equimolar mixed monolayer of CN, F and P chemisorbed on C-terminated 3C-SiC(111) strained by +1% by GGA-PBEsol → E_graft 0.505 eV per site
F on strained Si(111) (ε = +0.6%) by VASP (PBE) → E_graft -0.847 eV per site
zinc-blende SiC(111) (C face, θ_H = ⅔ ML, θ_F = ⅓ ML) under an applied strain of +2% by GGA-PBEsol → E_graft 0.482 eV per site
CH3-grafted silicon (111) with an applied strain of +1% by our DFT code (LDA) → E_graft 0.278 eV per site, ionization potential (IP) 3.83 eV
+2% strained 3C-SiC(111) with a mixed 2:1 N/CH3 termination on its C face by VASP (PBE) → E_graft -0.319 eV per site, ionization potential (IP) 4.95 eV, electron affinity 3.72 eV
⅔ CN + ⅓ CF3 on Si(111) at −1.03% strain by VASP (PBE) → E_graft 0.422 eV per site, ionization potential (IP) 8.16 eV, electron affinity 7.68 eV
diamond (111) terminated with 2/3 H and 1/3 CN under −2.5% strain by our DFT code (LDA) → E_graft 0.117 eV per site, ionization potential (IP) 7.67 eV, electron affinity 3.53 eV
C-face 3C-SiC(111) terminated with 2/3 ML NC and 1/3 ML As by GGA-PBEsol → E_graft 0.640 eV per site
strained Ge(111) (+3%) functionalized with ⅔ monolayer of Cl and ⅓ monolayer of As by GGA-PBEsol → E_graft -0.298 eV per site
2:1 mixed CN/CH3 monolayer on the carbon face of cubic (3C) SiC(111) at a strain of −1% by VASP (PBE) → E_graft 1.02 eV per site, ionization potential (IP) 9.42 eV, electron affinity 8.14 eV
Ge(111) surface with 2/3 ML CH3 and 1/3 ML H at a strain of +3% by GGA-PBEsol → E_graft 0.304 eV per site
CN-functionalized silicon face of −3%-strained 3C-SiC(111) by our DFT code (LDA) → E_graft 0.285 eV per site, ionization potential (IP) 10.6 eV, electron affinity 9.52 eV